Computed values

1. Cs3K2HgF9 (space group P-3m1): HSE06 largest absolute integrated magnetization in any Hg atomic sphere 0.59 μB, largest absolute integrated magnetization in any F atomic sphere 0.24 μB
2. Cl₁₁Mo₃N₂ (space group Pca2₁): HSE06 largest absolute integrated magnetization in any Mo atomic sphere 0.54 μB
3. Fe5O8 (space group C2/m): HSE06 largest absolute integrated magnetization in any Fe atomic sphere 3.96 μB, largest absolute integrated magnetization in any O atomic sphere 0.18 μB
4. Cr₂O₈P₂Zn (space group C2/c): HSE06 largest absolute integrated magnetization in any Cr atomic sphere 3.16 μB
5. BaDyFe4O7 (space group P21): HSE06 (remark: 4f moments left out) largest absolute integrated magnetization in any Fe atomic sphere 3.75 μB, largest absolute integrated magnetization in any O atomic sphere 0.20 μB
6. CoNa₃O₈Pd₃ (space group C2/m): HSE06 largest absolute integrated magnetization in any Co atomic sphere 2.61 μB, largest absolute integrated magnetization in any Pd atomic sphere 0.58 μB, largest absolute integrated magnetization in any O atomic sphere 0.14 μB
7. BiC₂Cs₂O₆ (space group C2/m): HSE06 largest absolute integrated magnetization in any Bi atomic sphere 0.18 μB
8. CaCl₅MnRb (space group C2/c): HSE06 largest absolute integrated magnetization in any Mn atomic sphere 4.36 μB
9. CaMnO(AsO4) (space group P212121): HSE06 largest absolute integrated magnetization in any Mn atomic sphere 3.28 μB
10. ordered CuBr₁.₅Cl₀.₅ (space group C2/m): HSE06 largest absolute integrated magnetization in any Cu atomic sphere 0.61 μB, largest absolute integrated magnetization in any Br atomic sphere 0.17 μB, largest absolute integrated magnetization in any Cl atomic sphere 0.13 μB
11. FeP3O9 (space group P212121): HSE06 largest absolute integrated magnetization in any Fe atomic sphere 4.13 μB
12. CoF₆MgSn (space group P312): HSE06 largest absolute integrated magnetization in any Co atomic sphere 2.66 μB
13. Cs₂O₁₂Ta₃U (space group R3̄m): HSE06 largest absolute integrated magnetization in any O atomic sphere 0.12 μB
14. F₁₂K₆Mn (space group R3̄): HSE06 largest absolute integrated magnetization in any Mn atomic sphere 2.55 μB, largest absolute integrated magnetization in any F atomic sphere 0.34 μB
15. Br₈Li₅Mn (space group Cmmm): HSE06 largest absolute integrated magnetization in any Mn atomic sphere 4.01 μB
16. Cl₈MnPb₂Sn (space group P2/m): HSE06 largest absolute integrated magnetization in any Mn atomic sphere 4.51 μB
17. Fe₈MnO₁₆Zn₃ (space group P4̄m2): HSE06 largest absolute integrated magnetization in any Fe atomic sphere 4.05 μB, largest absolute integrated magnetization in any Mn atomic sphere 3.95 μB, largest absolute integrated magnetization in any O atomic sphere 0.29 μB
18. CrFe₃O₂₄P₆Sn₂ (space group R3): HSE06 largest absolute integrated magnetization in any Fe atomic sphere 4.03 μB, largest absolute integrated magnetization in any Cr atomic sphere 2.38 μB, largest absolute integrated magnetization in any O atomic sphere 0.10 μB
19. CsPtWO6 (space group Imma): HSE06 largest absolute integrated magnetization in any O atomic sphere 0.56 μB, largest absolute integrated magnetization in any Pt atomic sphere 0.33 μB
20. NaMgUCl6 (space group P-31c): HSE06 largest absolute integrated magnetization in any U atomic sphere 2.72 μB
21. C₄H₄CuN₄O₆ (space group Pmna): HSE06 largest absolute integrated magnetization in any Cu atomic sphere 0.72 μB
22. Ba4NbAs4 (space group P42/nmc): HSE06 largest absolute integrated magnetization in any Nb atomic sphere 0.22 μB
23. CuF₆Fe (space group R3̄): HSE06 largest absolute integrated magnetization in any Fe atomic sphere 4.08 μB, largest absolute integrated magnetization in any Cu atomic sphere 1.29 μB
24. Ag₃F₈Hf (space group Pm3̄m): HSE06 largest absolute integrated magnetization in any Ag atomic sphere 0.26 μB
25. CrNbO₄ (space group Pbcn): HSE06 largest absolute integrated magnetization in any Cr atomic sphere 2.46 μB
26. Bi₂NiO₆Sc (space group Pc): HSE06 largest absolute integrated magnetization in any Ni atomic sphere 1.72 μB, largest absolute integrated magnetization in any O atomic sphere 0.20 μB
27. ZrICl2 (space group Cmcm): HSE06 largest absolute integrated magnetization in any Zr atomic sphere 0.23 μB
28. Bi₅Fe₄MnO₁₅ (space group P1): HSE06 largest absolute integrated magnetization in any Fe atomic sphere 3.96 μB, largest absolute integrated magnetization in any Mn atomic sphere 3.26 μB, largest absolute integrated magnetization in any O atomic sphere 0.11 μB
29. FeLi₄O₆Si (space group C2): HSE06 largest absolute integrated magnetization in any Fe atomic sphere 1.84 μB
30. Li₄O₆PbRh (space group C2): HSE06 largest absolute integrated magnetization in any Rh atomic sphere 0.59 μB, largest absolute integrated magnetization in any O atomic sphere 0.11 μB
31. MnV3(PO4)6 (space group P1): HSE06 largest absolute integrated magnetization in any Mn atomic sphere 2.59 μB, largest absolute integrated magnetization in any V atomic sphere 0.79 μB
32. MnTiF6·6H2O (space group R-3): HSE06 largest absolute integrated magnetization in any Mn atomic sphere 4.31 μB